First-principles data

DFT-r2SCAN run on TiCuAl2 (space group P4/mmm, no. 123) finished: formation energy = -0.42 eV/atom
DFT-r2SCAN run on ordered Cs0.2Rb0.4K0.4H (space group C2/m, no. 12) (remark: doubtful) finished: mean electron effective mass = 0.55 m_e
DFT-PBEsol run on BeAg2SiO4 (space group I-4, no. 82) finished: hole mass (harmonic mean over directions) = 2.650 m_e
vdW-DF2 run on Zr2Ge (space group P4/nmm, no. 129) (remark: without LO-TO splitting) finished: highest zone-center phonon frequency = 248 cm-1
BEEF-vdW run on MgBeGe2As4 (space group I-4, no. 82) finished: hole mass (harmonic mean over directions) = 0.149 m_e
DFT-r2SCAN run on ordered Ga0.5Al1.5NAs (space group P3m1, no. 156) (remark: without LO-TO splitting) finished: highest zone-center phonon frequency = 698 cm-1
PET-OMAD-S (machine-learned potential) run on MgHfAu2 (space group Fm-3m) (remark: without LO-TO splitting) finished: highest zone-center phonon frequency = 242 cm-1
DFT (LDA) run on Sc7Ti (space group P-6m2, no. 187) finished: formation energy = 0.04 eV/atom
DFT-r2SCAN run on ordered Mg0.625Hg0.375S (space group P3m1, no. 156) finished: mean electron effective mass = 0.20 m_e
OFR2 run on Ti2Pt2Ni2InAl (space group P-4m2), -1% uniaxial strain along [001] finished: volume = 14.5 Å³/atom
PET-MAD-S 1.6+D3(BJ) (machine-learned potential) run on GeSiCSn (space group Cc) finished: lowest optical phonon at the zone centre (negative if imaginary) = 106.2 cm⁻¹
DFT-PBEsol run on ordered Cs0.5Rb0.5MgAs (space group P4mm, no. 99) (remark: doubtful) finished: static dielectric constant = 12.2
optPBE-vdW run on ZrW2S5Se (space group Cm, no. 8) finished: volume = 21.1 Å³/atom
DFT-r2SCAN run on K3GeSe3 (space group C2/m) finished: lattice constant a = 9.085 Å, lattice constant b = 12.90 Å, lattice constant c = 8.475 Å, density = 3.194 g/cm³, mean distance to the nearest neighbour = 2.777 Å, β of the conventional cell = 116.7 °; vs measured: K3GeSe3 (phase not stated): density 3.21 g/cm³ (single crystal, calculated from X-ray cell)
r2SCAN+D3(BJ) run on tin disulfide (space group R-3m, no. 166), uniaxial strain ε = +1.5% along [1-100] finished: lattice constant a = 3.697 Å, lattice constant c = 53.36 Å, density = 4.365 g/cm³, mean distance to the nearest neighbour = 2.567 Å, shortest distance from S to its first shell of neighbours = 2.567 Å, longest distance from S to its first shell of neighbours = 2.591 Å; vs measured: unstrained SnS2 (berndtite, P-3m1): density 4.5 g/cm³ (synthetic); unstrained SnS2 (rhombohedral R-3m): a = 3.64, c = 53 Å
DFT-r2SCAN run on L12 HfPt3 (space group Pm-3m), -1.5% biaxial strain in the (001) plane finished: density of states within about 0.2 eV of the Fermi level = 0.058 states/eV per atom, energy relative to the unstrained cell = 9.336 meV/atom, mean in-plane stress, positive in tension = -6.363 GPa
DFT-PBEsol run on ordered In0.8Al0.2As0.2Sb0.8 (space group R3m, no. 160) finished: volume = 32.2 Å³/atom
DFT (LDA) run on InAl3N3P (space group Pm, no. 6) finished: formation energy = -0.92 eV/atom
PET-OMAD-S (machine-learned potential) run on VNb2 (space group I4/mmm) finished: volume = 16.0 Å³/atom
DFT-HSE06 run on ordered Cs0.5Rb0.5Mg0.5Cd0.5P (space group Pmm2, no. 25) finished: calculated band gap = 1.55 eV
DFT-HSE06 run on CsYIn2Br5Cl (space group P1, no. 1) finished: formation energy = -1.62 eV/atom
DFT-PBEsol run on ordered Cs0.5Na0.5MgAs (space group P4mm, no. 99) finished: volume = 28.3 Å³/atom
MACE-MPA-0 (machine-learned potential) run on KBa2AgBr6 (space group R3) finished: elastic constant C44 = 5.32 GPa, Poisson's ratio (Hill average) = 0.392, longitudinal speed of sound in a polycrystal = 2.591 km/s, transverse speed of sound in a polycrystal = 1.093 km/s, elastic Debye temperature = 107.4 K
evGW@r2SCAN run on B4P3N (space group Imm2), +2% biaxial strain in the (010) plane finished: calculated smallest direct gap = 1.474 eV
DFT-PBEsol run on ordered Mg1.5Zn0.5Au (space group P4/mmm, no. 123) (remark: without LO-TO splitting) finished: highest zone-center phonon frequency = 280 cm-1
GAM run on Hf4PdZn (space group Cmmm, no. 65) (remark: without LO-TO splitting) finished: highest zone-center phonon frequency = 180 cm-1
PET-OMat-S (machine-learned potential) run on Mg2YNi2 (space group I4/mmm, no. 139) finished: formation energy = -0.22 eV/atom
WC run on TiVGe (space group I4/mmm, no. 139) finished: density of states within about 0.2 eV of the Fermi level = 0.583 states/eV per atom
DFT-PBEsol run on CaYZn4 (space group F-43m, no. 216) finished: lowest optical phonon at the zone centre (negative if imaginary) = 113.7 cm⁻¹, electron-phonon coupling constant λ = 0.374, electrons' mean free path at 300 K = 6.771 nm
DFT-r2SCAN run on Pb3HgSe4 (space group P4/mmm) finished: volume = 28.1 Å³/atom
DFT-r2SCAN run on Ge2Sn4Se5Te (space group P3m1, no. 156), (11-20)-plane biaxial strain: -1.5%, cell clamped out of plane finished: mean distance to the nearest neighbour = 2.796 Å, shortest distance from Ge to its first shell of neighbours = 2.693 Å, longest distance from Ge to its first shell of neighbours = 3.079 Å
DFT-HSE06 run on InCu2Bi (space group Pmmn, no. 59) finished: density of states within about 0.2 eV of the Fermi level = 0.282 states/eV per atom